DFT results

Formula	Symmetry	Case	Functional	Remark	Result	experimental value
Mg2Zn3Al	R-3m	Li substituting for Zn, 1 in 12	optPBE-vdW	-	density of states within about 0.4 eV of the Fermi energy 0.334 states/eV per atom	-
MnCoZn2	No. 99	lithium atom occupying a zinc lattice site (next to 4 Co and 8 Zn), substitution level 1/16	SOGGA	-	density of states within about 0.4 eV of the Fermi energy 0.762 states/eV per atom; spin polarization near EF -25.41 %; net spin magnetic moment per cell 5.614 Bohr magnetons; largest single-site spin moment (m_max) 3.006 Bohr magnetons	-
Ti2Ag	No. 139	sodium atom occupying a silver lattice site, Na doping level: 20%	OFR2	-	density of states within about 0.4 eV of the Fermi energy 0.822 states/eV per atom	-
Sc6PtP2Se3	No. 2	neutral selenium vacancy (site 2 of 2), periodic cell with 36 atoms	optPBE-vdW	-	density of states within about 0.4 eV of the Fermi energy 0.577 states/eV per atom	-
NiBiSe	No. 198	-	OFR2	-	density of states within about 0.4 eV of the Fermi energy 0.502 states/eV per atom	-
Ti2Ru4PtAl3	R3m	-	OFR2	-	density of states within about 0.4 eV of the Fermi energy 0.366 states/eV per atom	-
HfVCo4	F-43m	Sc substituting for Hf, 1 in 4	LDA	-	density of states within about 0.4 eV of the Fermi energy 1.633 states/eV per atom; largest single-site spin moment (m_max) 0.001 Bohr magnetons	-
Zr5RhZn4	No. 123	neutral boron in an interstitial position, periodic cell with 40 atoms	GGA-PBEsol	-	density of states within about 0.4 eV of the Fermi energy 0.549 states/eV per atom	-
Mn2Fe3Ni7	No. 22	platinum atom occupying a nickel lattice site (site 3 of 5), Pt doping level: 7.14%	r²SCAN	-	density of states within about 0.4 eV of the Fermi energy 0.612 states/eV per atom; spin polarization near EF -52.51 %; net spin magnetic moment per cell 41.95 Bohr magnetons; largest single-site spin moment (m_max) 3.632 Bohr magnetons	-
WTi2VO8	No. 65	-	HSE	not the ground state	density of states within about 0.4 eV of the Fermi energy 0.163 states/eV per atom; spin polarization near EF 85.32 %; largest single-site spin moment (m_max) 1.773 Bohr magnetons	-
Ti2AlC MAX phase	P63/mmc	-	N12	-	density of states within about 0.4 eV of the Fermi energy 0.402 states/eV per atom	-
TiAl3-type VPt3	-	-	LDA (VWN)	-	density of states within about 0.4 eV of the Fermi energy 1.005 states/eV per atom; spin polarization near EF 7.68 %; largest single-site spin moment (m_max) 0.248 Bohr magnetons	VPt3 (phase not stated): ordered moment 1 μB (for V, 1.7 K, atomically ordered)
La2ZnSi	P21/m	neutral Zn-on-La antisite (next to 4 Si and 3 Zn), 32-atom cell	HISS	-	density of states within about 0.4 eV of the Fermi energy 0.648 states/eV per atom	-
TiW2Mn	No. 216	iron atom occupying a manganese lattice site, substitution level 1/8	r2SCAN+rVV10	-	density of states within about 0.4 eV of the Fermi energy 0.626 states/eV per atom	-
Sc6O5	No. 12	-	HISS	-	density of states within about 0.4 eV of the Fermi energy 0.396 states/eV per atom	-
AuCuAl	No. 40	neutral aluminum vacancy, periodic cell with 36 atoms	r²SCAN	-	density of states within about 0.4 eV of the Fermi energy 0.275 states/eV per atom	-
CaMnRhP2	No. 119	-	BLYP	-	density of states within about 0.4 eV of the Fermi energy 0.477 states/eV per atom	-
B8 AlAs	-	sodium atom occupying an aluminum lattice site, Na doping level: 6.25%	PBEsol+D3(BJ)	-	density of states within about 0.4 eV of the Fermi energy 0.336 states/eV per atom	-
MgYNiCu	No. 216	cadmium atom occupying a magnesium lattice site, substitution level 1/8	HSE	-	density of states within about 0.4 eV of the Fermi energy 0.549 states/eV per atom	-
Sc8P3Te3S	R-3m	neutral Te-on-Sc antisite (5-fold site), 30-atom cell	HISS	-	density of states within about 0.4 eV of the Fermi energy 0.333 states/eV per atom	-
Sc2NiZn3	No. 166	-	GGA-PBEsol	-	density of states within about 0.4 eV of the Fermi energy 0.851 states/eV per atom	-
LaRuIn5	No. 123	-	GGA-PBEsol	-	density of states within about 0.4 eV of the Fermi energy 0.439 states/eV per atom	-
PuH2	Fm-3m	-	HSE12	not the ground state	density of states within about 0.4 eV of the Fermi energy 0.461 states/eV per atom; spin polarization near EF 85.66 %; largest single-site spin moment (m_max) 4.586 Bohr magnetons	-
ZrRhAs	No. 62	-	MS-B86bl	doubtful	density of states within about 0.4 eV of the Fermi energy 0.280 states/eV per atom	-
VMo2TaS8	P-6m2	neutral S interstitial, 36-atom cell	r2SCAN+D3(BJ)	doubtful: the cells may differ in a second way, such as a distortion that only some of them made, so their differences needn't come from the stated change	density of states within about 0.4 eV of the Fermi energy 0.276 states/eV per atom; spin polarization near EF -21.15 %; net spin magnetic moment per cell 4.341 Bohr magnetons; largest single-site spin moment (m_max) 0.995 Bohr magnetons	-
Ag5Al3	No. 107	lithium atom occupying a silver lattice site (site 2 of 4), Li doping level: 5%	HISS	-	density of states within about 0.4 eV of the Fermi energy 0.174 states/eV per atom	-
Ti8C3N2	C2/m	Bi substituting for Ti (next to 3 C and 1 N), 1 in 16	GGA-PBEsol	-	density of states within about 0.4 eV of the Fermi energy 0.527 states/eV per atom	-
Pt2Pd13	P-1	-	r2SCAN+rVV10	-	density of states within about 0.4 eV of the Fermi energy 1.647 states/eV per atom	-
TiTaIr2	P4/mmm	neutral Ti vacancy, 32-atom cell	r²SCAN	-	density of states within about 0.4 eV of the Fermi energy 0.519 states/eV per atom	-
ScTiMn4	No. 216	neutral scandium vacancy, periodic cell with 24 atoms	AM05	-	density of states within about 0.4 eV of the Fermi energy 1.467 states/eV per atom; spin polarization near EF 11.82 %; net spin magnetic moment per cell 4.064 Bohr magnetons; largest single-site spin moment (m_max) 0.332 Bohr magnetons	-
Sc4RuCu2Zn	R-3m	neutral Sc vacancy (next to 4 Cu, 3 Ru, 6 Sc and 1 Zn), 32-atom cell	r2SCAN+rVV10	-	density of states within about 0.4 eV of the Fermi energy 0.621 states/eV per atom	-
Pd9In2Sb	No. 123	-	r2SCAN+D3(BJ)	-	density of states within about 0.4 eV of the Fermi energy 0.557 states/eV per atom	-